{"compound": "clean Si(001)-2×1", "system": "band of the symmetric N-H stretch of NH2 bonded to Si (one mode per cell) at the reacting site after the step NH3(g) → NH2* + H* (at the two atoms of one dimer (bare Si and bare Si)), 2.4 nm² cell", "method": "r2SCAN+rVV10", "remark": "the product may have lower forms", "harmonic normal-mode frequency [cm-1]": 3517, "band position with Morse anharmonic correction [cm-1]": 3358, "harmonic wavenumber ν̃ of the deuterated analogue (D instead of H) [cm-1]": 2542}
{"compound": "CsCl-type LiPd", "space_group": "Pm-3m", "system": "relaxed using the r2SCAN functional", "method": "DFT-r2SCAN", "average Fermi velocity [×10⁵ m/s]": 10.9}
{"compound": "hydroxylated α-Al2O3(0001), with 15.3 bridging OH per nm²", "system": "surface O atom (bonded to 2 Al, and to Zr of the adsorbate; level with the adsorbate-free surface's top heavy atom; one of 2 alike) beside the adsorbed product of the step O-H* + O-Zr(NMe2)3* → (O)2Zr(NMe2)2* + HNMe2 (earlier: Zr(NMe2)4 binds at O-H and loses NMe2 as HNMe2), coverage 0.73 per nm²", "method": "r2SCAN ΔSCF on r2SCAN+rVV10 geometries", "remark": "its lab check passed, but had no case like this; the product may have lower forms", "O 1s XPS binding energy referred to the vacuum level of the surface before adsorption and calibrated to a single measured peak [eV]": 534.00, "O 1s CLS relative to the substrate component [eV]": -0.24, "O 1s core-level shift excluding final-state screening, relative to the same line of the substrate [eV]": -0.01, "screening component of the substrate-referenced oxygen 1s binding-energy shift [eV]": -0.23}
{"compound": "gaseous ReO3Me⁺", "system": "doublet, rearranged, cation of: methyltrioxorhenium", "method": "ωB97X-D3(BJ)", "shortest Re–O distance [Å]": 1.663, "distance between Re and C [Å]": 3.172}
{"compound": "single gas-phase pair of neutral Ti and W atoms", "system": "lowest potential curve found, separated-atom asymptote set to zero", "method": "scalar-relativistic CCSD(T)", "remark": "not checked against measurements", "V(r = 0.4 Å) [eV]": 4154.2, "V(r = 0.45 Å) [eV]": 2894.8, "V(r = 0.5 Å) [eV]": 2069.7, "V(r = 0.6 Å) [eV]": 1128.0, "V(r = 0.7 Å) [eV]": 639.4, "V(r = 0.8 Å) [eV]": 365.2}
{"compound": "ZnEt2 adsorbed on fluorinated β-Ga2O3(010), with 2.9 terminal F and 8.7 bridging F per nm²", "system": "coverage 0.73 per nm², reacted: split into ZnC2H5 (on F) and C2H5 (on Ga), 1 Zn-C bond opened", "method": "RPBE-D3//r2SCAN+rVV10", "remark": "not checked against measurements; the surface is metastable, as it has a lower form; other products may be lower", "reactive adsorption energy E_ads vs. gas-phase adsorbate (more negative = stronger binding) [eV]": -2.00}
{"compound": "α-cristobalite SiO2(101) with 4.9 Si-H per nm²", "system": "etch step (*O)3SiH + HF(g) + HF(g) → (*O)2SiHF + *OH + HF(g) (HF breaking the Si-O back bond, with a second HF as the proton's relay), simulation cell of 1.63 nm²", "method": "transition-state theory on RPBE//r2SCAN+rVV10", "remark": "r2SCAN+rVV10 missed its lab check on barriers", "log10(k/s⁻¹) for barrier crossing from the adsorbed state at 25 °C": -4.7}
{"compound": "an antiparallel bilayer of MoSe2 on WSe2 in AbA CbC stacking", "system": "sites lettered from the bottom, anions in capitals, strained to a common lattice", "method": "HSE06-D3(BJ) on r2SCAN+rVV10 geometries", "remark": "not checked against measurements", "potential step (top vacuum minus bottom vacuum) [mV]": -25.9}
{"compound": "SiH2(NEt2)2 adsorbed on Si0.5Ge0.5(100)-(2×1), with one H on each dimer atom", "system": "adsorbed as the whole molecule, 0.41 per square nanometre", "method": "r2SCAN+rVV10", "remark": "one random arrangement of the alloy", "surface deformation energy [eV]": 0.01, "adsorbate deformation energy [eV]": 0.01, "interaction energy of the deformed adsorbate and surface [eV]": -0.62, "ΔEc,nl on adsorption (nonlocal dispersion term) [eV]": -0.49}
{"compound": "the reaction dmbd* → CH3C(CH2)C(CH2)CH2* + H* on Al-terminated RuAl(100)", "system": "dmbd: 2,3-dimethylbutadiene", "method": "optB88-vdW//rev-vdW-DF2", "remark": "the same calculation in rev-vdW-DF2 missed its lab check", "activation barrier relative to the adsorbed reactant [eV]": 1.42, "ETS − E(gas-phase reactant) [eV]": -0.67}
{"compound": "Al3Hf", "space_group": "I4/mmm", "system": "anti-site disordering, D022 phase, LRO parameter η = 0.00, with 1 fully ordered and 0 fully disordered, no thermal vibrations, isotropic average", "method": "PBEsol + Kubo-Greenwood", "remark": "not checked against measurements; a cell changed shape, which a film might not allow", "electrical resistivity in the T → 0 limit [μΩ cm]": 117}
{"compound": "4H-SiC", "space_group": "P63mc", "system": "B on Si's site next to a vacancy of C, 4H polytype, charge -1, on the C site with 4 Si at 1.88 to 1.90 Å and the Si site with 4 C at 1.88 to 1.89 Å, atom: Si with 3 C at 1.88 to 1.94 Å, 1.9 Å from the defect", "method": "HSE06 ΔSCF on r2SCAN geometries", "remark": "such values missed their lab check; the frozen core may make Si's shifts 10 to 20% too large", "Si 2p binding energy shift with respect to the corresponding site in the pristine bulk [eV]": -1.66, "Si 2p binding energy minus its site-averaged value in the defect-free lattice [eV]": -1.64}
{"compound": "indium substituting for germanium in a free-standing black-phosphorus-like puckered GeS monolayer", "method": "DFT-HSE06", "remark": "such sites, shapes and spins missed their lab check", "net magnetic moment from spin at q = +1 [Bohr magnetons]": 0.0, "separation between the In atom and its closest neighbour, S, for q = +1 [Å]": 2.45, "QB(In) at q = +1 [e]": 1.35, "net magnetic moment from spin at q = 0 [Bohr magnetons]": 1, "separation between the In atom and its closest neighbour, S, for q = 0 [Å]": 2.57, "QB(In) at q = 0 [e]": 0.98}
{"compound": "CN-covered Ru(10-11)", "system": "in-plane cell area 0.93 nm²", "method": "rev-vdW-DF2", "coverage-dependent average formation energy per adsorbate, θ = 9.7 nm⁻², relative to CH4, NH3 and H2 in the gas phase [eV]": 2.06, "coverage-dependent average formation energy per adsorbate, θ = 10.8 nm⁻², relative to CH4, NH3 and H2 in the gas phase [eV]": 2.27}
{"compound": "RhSi", "space_group": "Pnma", "system": "point defect H_i", "method": "r2SCAN + defect scattering theory", "remark": "not checked against measurements; only the initial slope, as a whole at.% may add far less; may not be converged with the cell's size", "orientationally averaged specific residual resistivity (dilute limit) [μΩ cm per at.%]": 27.2, "residual resistivity increase per at.% of defects along [100], dilute limit [μΩ cm per at.%]": 55.6, "specific residual resistivity along the b axis (dilute limit) [μΩ cm per at.%]": 8.11, "dilute-limit defect resistivity per at.% for current along c [μΩ cm per at.%]": 17.7}
{"compound": "CH3CH2CH* dissociation to CH3CH2C* + H* on the NiSi(111) surface exposing both Ni and Si", "method": "r2SCAN+rVV10//rev-vdW-DF2", "remark": "not checked against measurements", "reaction energy E_rxn, non-interacting separate adsorbates [eV]": -0.02}
{"compound": "LaNi2Si2", "space_group": "I4/mmm", "system": "r2SCAN structure", "method": "r2SCAN + Boltzmann transport with a constant relaxation time", "remark": "this method missed its lab check on Hall coefficients for a constant mean free path", "ordinary Hall coefficient for B ∥ a and ωcτ ≪ 1 at 295 K (RH < 0 for electrons) [×10⁻¹⁰ m³/C]": 1.76, "295 K low-field ordinary Hall coefficient (B along c, electrons negative, holes positive) [×10⁻¹⁰ m³/C]": -1.88, "orientation-averaged normal Hall coefficient at 295 K (low field, negative for n-type conduction) [×10⁻¹⁰ m³/C]": 0.547}
{"compound": "the Mo vacancy on bcc Mo(310)", "system": "ideal cut", "method": "RPBE", "remark": "not checked against measurements", "formation energy with respect to the bulk [eV]": 0.30}
{"compound": "single gas-phase pair of neutral Rh and Te atoms", "system": "collision treated classically, repulsive wall only, lowest state found, as a function of relative translational energy", "method": "scalar-relativistic MP2", "remark": "not checked against measurements; far from CCSD(T), as second order isn't enough", "momentum-transport cross section for collisions at 100 eV [Å²]": 5.29}
{"compound": "c-BN", "system": "point defect F_N, neutral charge state, defect density 1×10²⁰ cm⁻³", "method": "PBEsol (partly with r2SCAN force constants) + T-matrix and Boltzmann transport", "remark": "the same calculation in r2SCAN missed its lab check; from a small supercell, whose images affect the defect strongly; rough, as a distortion around the defect is nearly unstable", "average phonon-defect scattering rate at 3 THz due to force-constant changes only [ns⁻¹]": 0.90, "average phonon-defect scattering rate at 4 THz due to force-constant changes only [ns⁻¹]": 4.8, "average phonon-defect scattering rate at 6 THz due to force-constant changes only [ns⁻¹]": 490, "average phonon-defect scattering rate at 8 THz due to force-constant changes only [ns⁻¹]": 23, "average phonon-defect scattering rate at 12 THz due to force-constant changes only [ns⁻¹]": 100, "average phonon-defect scattering rate at 16 THz due to force-constant changes only [ns⁻¹]": 130}
{"compound": "the gas-phase reaction Al(hfac)(CH3)2 → Al(CF2C(O)CHC(CF3)O)(CH3) + CH3F", "system": "hfac: hexafluoroacetylacetonate", "method": "optB88-vdW//PBE0-D3(BJ)", "remark": "not checked against measurements", "reaction enthalpy at 298 K [kJ mol⁻¹]": 128.7}
{"compound": "GaInO4Zn", "space_group": "P2/m", "system": "v_O-v_Ga pair, cation-ordered cell, O site with 2 Ga + 2 Zn neighbours and average bond length 1.99 Å, M = 2 μB at charge +1, M = 1 μB at charge 0", "method": "DD-r2SCAN + one-dimensional multiphonon theory with HSE06 coupling", "remark": "one charge is never the lowest (negative U); from an extrapolated curve; other routes probably dominate; depends on where the coupling is taken; such values missed their lab check badly, and real capture can be far faster", "electron capture cross-section σn at 300 K via direct multiphonon emission, defect charge q = +1 before capture [cm²]": 2.9e-18}
{"compound": "gaseous SnFI", "system": "name: fluoroiodotin", "method": "binary-encounter-Bethe (BEB) theory on Hartree-Fock orbitals with an ωB97M-V threshold", "remark": "not checked against measurements", "10 eV total electron ionisation (EI) cross-section [Å²]": 0.0946, "12 eV total electron ionisation (EI) cross-section [Å²]": 1.13, "15 eV total electron ionisation (EI) cross-section [Å²]": 2.81, "20 eV total electron ionisation (EI) cross-section [Å²]": 5.19, "30 eV total electron ionisation (EI) cross-section [Å²]": 7.99, "50 eV total electron ionisation (EI) cross-section [Å²]": 9.68}
{"compound": "one Sn atom on a free-standing octahedral (1T) ZrS2 monolayer missing one S atom from the upper face and a nearest S atom from the lower face", "system": "adsorption minimum, periodically repeated 46-atom sheet", "method": "r2SCAN+rVV10", "remark": "the spin state depends on the k-mesh", "highest occupied molecular orbital (HOMO) energy with respect to the vacuum on the atom's side of the sheet [eV]": -5.05, "E_LUMO vs. vacuum level on the side with the atom [eV]": -4.92}
{"compound": "AlCl on the Al/Co-terminated (110) surface of CoAl", "method": "RPBE//rev-vdW-DF2", "remark": "the same calculation in rev-vdW-DF2 missed its lab check on binding energies", "harmonic Gibbs free energy of adsorption at 10 Pa and 200 °C [eV]": -1.45, "harmonic Gibbs free energy of adsorption at 10 Pa and 300 °C [eV]": -1.22, "harmonic Gibbs free energy of adsorption at 10 Pa and 400 °C [eV]": -0.98}
{"compound": "TiN (100), bare", "system": "reaction Ru(dmbd)(CO)3 → Ru(dmbd)(CO)2* + CO* (Ru(dmbd)(CO)3 = tricarbonyl(2,3-dimethylbutadiene)ruthenium) at a full inhibitor layer of acetic acid (bound by AcOH → C2H3O2* + ½ H2; 5.6 per nm²), A = 1.78 nm² per cell", "method": "r2SCAN+rVV10", "remark": "not checked against measurements; from a constrained structure, not a true saddle", "transition-state energy referenced to the reactants at infinite separation [eV]": 2.86, "transition-state destabilization by the inhibitor (positive if raised), inhibited minus uninhibited surface at their respective best sites [eV]": 3.85}
{"compound": "two H trapped at one O vacancy in amorphous Ga–Zn–O with an Ga:Zn cation ratio of 1:5", "system": "EF = EC, 7 sampled sites capable of trapping electrons", "method": "HSE06 (relaxed in HSE06)", "remark": "a learned potential made the glass; not checked against measurements", "percentage of sites with q = +2 as the lowest-energy charge state [%]": 57, "percentage of sites with q = 0 as the lowest-energy charge state [%]": 43}
{"compound": "single gas-phase pair of neutral Br and Hf atoms", "system": "lowest potential curve found, separated-atom asymptote set to zero", "method": "scalar-relativistic Hartree-Fock", "remark": "not checked against measurements", "V(r = 0.35 Å) [eV]": 8635.9, "V(r = 0.4 Å) [eV]": 5873.8, "V(r = 0.45 Å) [eV]": 4136.3, "V(r = 0.5 Å) [eV]": 2979.6, "V(r = 0.6 Å) [eV]": 1566.4, "V(r = 0.7 Å) [eV]": 869.2}
{"compound": "amorphous In-Ga-Zn oxide (In:Ga:Zn = 5:1:6)", "system": "O atom (bonded to 3 In at 2.03 to 2.23 Å), defect-free, quenched sample 2", "method": "DFT-r2SCAN", "remark": "such values missed their lab check; a learned potential made the glass", "electric quadrupole coupling constant C_Q of the O-17 nucleus [MHz]": 5.39, "quadrupolar asymmetry parameter ηQ": 0.45}
{"compound": "amorphous mixed oxide of indium, gallium and zinc in the atomic proportions 4:1:1", "system": "Zn atom (bonded to 5 O at 1.94 to 2.19 Å), quenched sample no. 2, free of defects", "method": "LAK on r2SCAN geometries", "remark": "such values missed their lab check; a learned potential made the glass", "electric quadrupole interaction constant C_Q(⁶⁷Zn) [MHz]": 31.0}
{"compound": "I⁺ fragment ion production via e⁻ + RhI4 → RhI3 + I⁺ + 2e⁻ in the gas phase", "method": "B2GP-PLYP-D3(BJ)//ωB97X-D3(BJ)", "remark": "not checked against measurements; includes a large, rough spin-orbit shift; a ground state's spin is unsure", "thermochemical onset at 0 K [eV]": 11.78}
{"compound": "a parallel bilayer of WSi2N4 sliding from AbBcBbA BcCaCcB to AbBcBbA CaAbAaC stacking", "system": "sites lettered from the bottom, anions in capitals", "method": "rev-vdW-DF2", "remark": "the same calculation in r2SCAN+rVV10 missed its lab check; sensitive to the choice of valence shells", "shear DW width (FK model) [nm]": 7.48}